Simulation summary

r²SCAN+rVV10 gives the band of the antisymmetric N-C stretch of CH3 bonded to N (mixed with the rock of CH3 bonded to N; 3 modes per cell) at the reacting site after the step Zr-O-H* + Hf(NMe2)4 → Zr-O-Hf(NMe2)3* + HNMe2 (earlier: ZrCl4 binds at O-H and loses Cl as HCl, then H2O replaces the grafted group's Cl with OH, releasing HCl (three times)) on α-cristobalite SiO$_2$(101) with a single-silanol density of 4.9 nm⁻² (computational cell 1.6 nm² in area) (remark: the product may have lower forms) a mean internuclear distance r of the bonds taking part in the stretch of 1.453 Å, a Cartesian IFC between the bonded atoms in the bond direction of 20.0 eV/Å² and a proportion of the band due to the named motion of 67 %.